DFT results

Crystal, Symmetry, System, Method, HSE06-BTE ⟨κl⟩ at 400 K [W/m-K], "HSE06-BTE phonon thermal conductivity at 400 K, minimised over all directions [W/m-K]", Ratio of largest to smallest principal lattice thermal conductivity at 400 K from the phonon Boltzmann equation at the HSE06 level, Average fractional linewidth Γ/ω at T = 400 K from the HSE06 phonon BTE [%], "Relative coherence contribution to the lattice thermal conductivity at 400 K (BTE, HSE06) [%]"
Ga2ZnGeP4, "I-42m, tetragonal", temperature: 400, Boltzmann equation in the hybrid HSE06, 39.86, 39.85, 1.00, 0.90, 1.00